Simulation summary

Task: estimate the r²SCAN + T-matrix and Boltzmann transport result for a vacancy on the O sublattice of wurtzite BeO (neutral, 1e20 defects/cm³, averaged over directions) (remark: this method missed its lab check; a lower structure may have been missed; this charge state may not be the stable one).
Answer: suppression of the phonon thermal conductivity at 300 K 36 % and increase in thermal resistivity at 300 K 1.6 m K/kW

Q: What does r²SCAN + T-matrix and Boltzmann transport give for interstitial Ni in wurtzite GaN (P63mc) (charge +2, 2 unpaired electrons, no free-carrier scattering, 1e20 defects/cm³, averaged over directions) (remark: this method missed its lab check on dopants that give free carriers; the defect's scattering is probably a little low; leaves out scattering by the defect's spin or reorientation)?
A: The suppression of the phonon thermal conductivity at 300 K is 51 % and the increase in thermal resistivity at 300 K is 4.3 m K/kW.

Q: What does r²SCAN + T-matrix and Boltzmann transport give for a substitutional tantalum impurity at the gallium site in Ga1 P1 (neutral, 2 unpaired electrons, 1e20 defects/cm³) (remark: this method missed its lab check; leaves out scattering by the defect's spin or reorientation)?
A: The suppression of the phonon thermal conductivity at 300 K is 65 % and the increase in thermal resistivity at 300 K is 18 m K/kW.

Q: What does PBEsol (partly with r²SCAN force constants) + T-matrix and Boltzmann transport give for a substitutional arsenic impurity at the aluminum site in Al1 N1 (neutral, 1e20 defects/cm³, averaged over directions) (remark: the same calculation in r2SCAN missed its lab check)?
A: The suppression of the phonon thermal conductivity at 300 K is 66 % and the increase in thermal resistivity at 300 K is 6.2 m K/kW.

Task: estimate the r²SCAN + T-matrix and Boltzmann transport result for a substitutional carbon impurity at the arsenic site in As1 In1 (charge -1, no free-carrier scattering, 1e20 defects/cm³) (remark: this method missed its lab check on dopants that give free carriers; the defect's scattering is probably a little low; the host's gap nearly or wholly closes in this functional).
Answer: suppression of the phonon thermal conductivity at 300 K 26 % and increase in thermal resistivity at 300 K 15 m K/kW

Task: estimate the PBEsol (partly with r²SCAN force constants) + T-matrix and Boltzmann transport result for W on B's site in zinc-blende BP (F-43m) (charge -1, no free-carrier scattering, 1e20 defects/cm³) (remark: the same calculation in r2SCAN missed its lab check on dopants that give free carriers; from a small supercell, whose images affect the defect strongly).
Answer: suppression of the phonon thermal conductivity at 300 K 78 % and increase in thermal resistivity at 300 K 7.1 m K/kW

Task: estimate the HSE06 (partly with r²SCAN force constants) + T-matrix and Boltzmann transport result for boron at a substitutional site in Ge (charge -1, no free-carrier scattering, 1e20 defects/cm³) (remark: the same calculation in r2SCAN missed its lab check on dopants that give free carriers; from a small supercell, whose images affect the defect strongly).
Answer: suppression of the phonon thermal conductivity at 300 K 21 % and increase in thermal resistivity at 300 K 4.1 m K/kW

Task: estimate the PBEsol (partly with r²SCAN force constants) + T-matrix and Boltzmann transport result for gallium at a substitutional site in diamond (C) (charge -1, no free-carrier scattering, 1e20 defects/cm³) (remark: the same calculation in r2SCAN missed its lab check on dopants that give free carriers).
Answer: suppression of the phonon thermal conductivity at 300 K 75 % and increase in thermal resistivity at 300 K 1.3 m K/kW

Task: estimate the r²SCAN + T-matrix and Boltzmann transport result for a substitutional phosphorus impurity at the oxygen site in Mg1 O1 (neutral, 1 unpaired electron, 1e20 defects/cm³) (remark: this method missed its lab check; leaves out scattering by the defect's spin or reorientation; the change in the bonds probably reaches beyond the atoms calculated).
Answer: suppression of the phonon thermal conductivity at 300 K 38 % and increase in thermal resistivity at 300 K 11 m K/kW

Q: What does HSE06 (partly with r²SCAN force constants) + T-matrix and Boltzmann transport give for a substitutional chromium impurity at the silicon site in zincblende Ge$_{0.5}$Si$_{0.5}$ (#216) (ordered model, neutral, 2 unpaired electrons, 1e20 defects/cm³) (remark: the same calculation in r2SCAN missed its lab check; leaves out scattering by the defect's spin or reorientation; from a small supercell, whose images affect the defect strongly; the real, disordered material conducts heat much less well)?
A: The suppression of the phonon thermal conductivity at 300 K is 65 % and the increase in thermal resistivity at 300 K is 14 m K/kW.

Task: estimate the r²SCAN + T-matrix and Boltzmann transport result for a substitutional platinum impurity at the silicon site in 4H-SiC (4H polytype, hexagonal (h) Si site, charge -1, 3 unpaired electrons, no free-carrier scattering, 1e20 defects/cm³, averaged over directions) (remark: this method missed its lab check on dopants that give free carriers; the defect's scattering is probably a little low; leaves out scattering by the defect's spin or reorientation).
Answer: suppression of the phonon thermal conductivity at 300 K 68 % and increase in thermal resistivity at 300 K 5.0 m K/kW

Q: What does r²SCAN + T-matrix and Boltzmann transport give for Sn on B's site in BN (F-43m) (charge +1, no free-carrier scattering, 1e20 defects/cm³) (remark: this method missed its lab check on dopants that give free carriers; the defect's scattering is probably a little low)?
A: The suppression of the phonon thermal conductivity at 300 K is 63 % and the increase in thermal resistivity at 300 K is 2.1 m K/kW.